DFT results

crystal & space group & case & theory & remark & surface energy [J/m²] & measured \\
\hline
TiW & Cmmm & (100) surface, 7.8 Å film & r2SCAN+SOC & doubtful: it includes the strain energy of another functional's geometry & 2.80 & - \\
FeB-type TiSi & Pnma & (001) surface, 9.9 Å film & PBEsol & - & 2.70 & - \\
Ti2O3(0001) surface & R-3c, #167 & 4.6 Å thick film & r²SCAN & - & 1.31 & - \\
ZrO2(010) surface & Pnma, #62 & 3.4 Å thick film & PBEsol & - & 1.00 & ZrO2 (amorphous): mean surface energy = 0.5 J/m² (surface in air, drop solution calorimetry) \\